Computed values

PET-OMAD-S (machine-learned potential) run on RbAgBr2 (P4/mmm, tetragonal) (remark: doubtful: the cell and its end members may not have kept one structure) finished: energy of mixing ΔE_mix (reference states: RbBr and AgBr, both in space group Fm-3m) = 178.1 meV/atom